## Ga3PAs2 (space group Imm2, orthorhombic)
DFT-PBEsol results
lattice constant a: 3.947 Å
lattice constant b: 11.85 Å
lattice constant c: 5.584 Å

## pseudobrookite Ti2MgO5, (001) facet, 15.2 Å film
DFT-PBE results
surface energy: 1.06 J/m²

## PtZrS2Se2, iodine on the sulfur site (next to 1 Pt and 2 Zr) in a sheet, 8.33% I
HSEsol results
calculated widest gap near the Fermi level: 0.826 eV
calculated gap between filled and empty levels: 0.826 eV
net spin moment of the cell: 1 μB
largest spin moment on one atom: 0.267 μB

## Rb3Cs3O2Br2 (space group Fmmm, orthorhombic)
DFT-PBE results
energy of formation: -1.30 eV per atom

## hexagonal La2O3 (space group P-3m1, trigonal), neutral vacant lanthanum site, 30-atom cell, La-rich
DFT-PBEsol results
defect formation energy: 12.65 eV

## Ga2In2S3Se (space group Pm, monoclinic), lead on the indium site (next to 1 Ga, 2 S and 1 Se), 1 in 8
HSEsol results
calculated widest gap near the Fermi level: 1.477 eV

## Ga5InPAs5 (space group P3m1, trigonal), neutral vacant gallium site (site 5 of 5), 36-atom cell
DFT-PBEsol results
mean outward shift of the defect site's first shell of neighbours: -0.561 Å
largest shift of a host atom: 2.060 Å

## ZnCdSe2 (space group P3m1, trigonal), (11-20) facet, 6.2 Å film
DFT-PBEsol results
ionization potential: 5.85 eV

## Ga7AsSb6 (space group Cm, monoclinic), tin on the antimony site (site 3 of 6), 1 in 18
revPBE results
remark: doubtful: it includes the strain energy of another functional's geometry
substitution energy: 0.76 eV

## Zr2HfCN2 (space group Immm, orthorhombic)
revPBE results
density of states within about 0.2 eV of the Fermi level: 0.270 states/eV per atom

## CuZrSiP (space group P4/nmm, tetragonal), neutral vacant phosphorus site, 32-atom cell
DFT-PBEsol results
density of states within about 0.4 eV of the Fermi level: 0.217 states/eV per atom

## Al3CuNi2 (space group Cmmm, orthorhombic)
DFT-PBE results
remark: doubtful: it includes the strain energy of another functional's geometry
energy of formation: -0.50 eV per atom